PBEsol on rescaled r2SCAN geometries run on tantalum nitride (TaN) (space group P-6m2), brittle cleavage along a (10-10) sheet of Ru solutes occupying Ta lattice sites, WC structure type, 2.95 Ru/nm² = 1 per 4 primitive 2D cells, no net cell charge, interplanar spacing at the cut 1.70 Å, terminations N and Ta on the two faces (remark: not checked against measurements; may be of another magnetic state) finished: change in rigid work of separation per Ru atom relative to the pure crystal = -2.38 eV, peak cohesive stress in unrelaxed cleavage, approximated by the stress at r2SCAN's peak-stress opening = 51.7 GPa, estimated change in peak cohesive stress (σ_max − σ_max,pure)/σ_max,pure at the r2SCAN peak-traction opening = -17.9 %